Simulation summary

r2SCAN gives sulfur on the nitrogen site neighboring a hydrogen interstitial defect in c-BN (remark: S_N–H_i(+2) is lower with its parts further apart) a transition level above valence band (+2/0) of 1.98 eV.

DD-RSH-CAM gives magnesium on the actinium site in trigonal WAcTmO₆ in P312, no. 149 (remark: 4f levels left out) a transition level above valence band (0/-1) of 2.23 eV and a transition level below conduction band (0/-1) of 3.81 eV.